Calculated properties

When an O atom (bonded to 2 In and 1 Zn at 1.94 to 2.09 Å) in low-density a-InGaZnO<sub>4</sub> (ρ = 4.75 g/cm³) (pristine structure from quench run 5) is calculated with r2SCAN with semicore states (remark: such values missed their lab check; a learned potential made the glass), the NQCC C_Q for ¹⁷O is 4.08 MHz.